Computed values

Sr2Ca3Pt2 [C2/m] | HSE06 | bulk modulus B_0 27 GPa